| formula | space group | case | method | result | measured |
|---|---|---|---|---|---|
| TaMoSe4 | P-6m2 | Br substituting for Se (next to 3 Ta), 1 in 16 | PBE+D3(BJ) | lattice constant a 3.360 Å; lattice constant c 12.60 Å; mean distance from the doped site to its 3 nearest neighbours 2.674 Å; change in volume per atom 1.016 % | - |
| Al3PAs2 | I-4m2, No. 119 | aluminum-site beryllium (BeAl) (next to 4 As), 1 in 15 | DFT (r2SCAN) | lattice constant a 3.946 Å; lattice constant c 16.70 Å; mean distance from the doped site to its 4 nearest neighbours 2.284 Å; change in volume per atom -1.652 % | - |
| PtPd2NiSi2 | P-4m2, No. 115 | platinum-site gold (AuPt), 1 in 4 | DFT-PBEsol | lattice constant a 3.992 Å; lattice constant c 5.488 Å; mean distance from the doped site to its 10 nearest neighbours 2.675 Å; change in volume per atom 0.940 % | - |
| Ag2Ta2S3Te3 | Amm2, No. 38 | sulfur-site arsenic (AsS) (3-fold site), 11.1% As | DFT-PBE | lattice constant a 8.429 Å; lattice constant b 3.555 Å; lattice constant c 15.07 Å; mean distance from the doped site to its 2 nearest neighbours 2.714 Å; change in volume per atom 0.216 % | - |
| ScInAl2As4 | P3m1, No. 156 | - | DFT (LDA) | lattice constant a 4.102 Å; lattice constant c 27.27 Å | - |
| C14 ScRu2 | - | scandium-site hafnium (HfSc), 8.33% Hf | DFT-PBE | lattice constant a 5.126 Å; lattice constant c 8.641 Å; mean distance from the doped site to its 16 nearest neighbours 3.064 Å; change in volume per atom -0.068 % | - |
| Ta2O5 | Pbam | - | DFT (r2SCAN) | lattice constant a 5.633 Å; lattice constant b 12.04 Å; lattice constant c 3.569 Å; density 6.063 g/cm³; mean distance to the nearest neighbour 1.863 Å; mean distance from Ta to its 5 nearest neighbours 1.927 Å | Ta2O5 (rhombic): density 8.2 g/cm³ |
| In3AlP4 | P-4m2, No. 115 | - | DFT-PBEsol | lattice constant a 4.083 Å; lattice constant c 11.53 Å | - |
| InTe | Fm-3m, No. 225 | tellurium-site bromine (BrTe), 1 in 16 | DFT-PBE | lattice constant a 6.309 Å; mean distance from the doped site to its 6 nearest neighbours 3.222 Å; change in volume per atom 1.008 % | - |
| InGaS2 | R3m, No. 160 | indium-site mercury (HgIn), 1 in 7 | PBE+D3(BJ) | lattice constant a 3.743 Å; lattice constant c 23.14 Å; mean distance from the doped site to its 4 nearest neighbours 2.579 Å; change in volume per atom -1.265 % | - |
| Bi2PCl2I | Pmn21, No. 31 | - | PBE+D3(BJ) | lattice constant a 4.151 Å; lattice constant b 10.83 Å; lattice constant c 8.208 Å; density 5.822 g/cm³; mean distance to the nearest neighbour 2.748 Å; mean spacing of the layers 10.83 Å | - |
| 2H-AlN | - | - | DFT-PBEsol | lattice constant a 3.121 Å; lattice constant c 4.996 Å; density 3.231 g/cm³; mean distance to the nearest neighbour 1.896 Å; shortest distance between two atoms 1.896 Å | a = 3.11 Å (hP4), density 3.255 g/cm³ |
| Fe3Sn | P63/mmc, No. 194 | tin-site lead (PbSn), 16.7% Pb | DFT-PBEsol | lattice constant a 5.387 Å; lattice constant c 4.254 Å; mean distance from the doped site to its 12 nearest neighbours 2.737 Å; change in volume per atom 1.317 % | - |
| Mn3Ir | P63/mmc, No. 194 | - | DFT-PBE | lattice constant a 5.167 Å; lattice constant c 4.038 Å; density 12.70 g/cm³; mean distance to the nearest neighbour 2.458 Å; shortest distance between two atoms 2.422 Å | Mn3Ir (L12 (AuCu3 type), Pm-3m): density 11070 kg/m³, or 11.07 g/cm³ |
| GaS | - | sulfur-site arsenic (AsS) in a sheet, 1 in 18 | DFT-PBEsol | lattice constant a 3.616 Å; height between the outermost atoms 4.677 Å; mean distance from the doped site to its 3 nearest neighbours 2.395 Å; change in area per atom 1.607 % | - |
| AlSc2N3 | Immm | C substituting for N (site 2 of 2), 16.7% C | DFT-PBE | lattice constant a 3.107 Å; lattice constant b 4.479 Å; lattice constant c 9.321 Å; mean distance from the doped site to its 6 nearest neighbours 2.214 Å; change in volume per atom 1.927 % | - |